{"formula": "Ti on Ga's site with added H near the interface of amorphous Al2O3 on β-Ga2O3(-201)", "case": "2.3 Å into the β-Ga2O3 from interface 1", "xc": "HISS", "remark": "one site in one model; shallow levels aren't counted; its depth differs with its charge", "stable charge with the Fermi level at the VBM of β-Ga2O3 [e]": 2, "stable charge with the Fermi level at the CBM of β-Ga2O3 [e]": -1}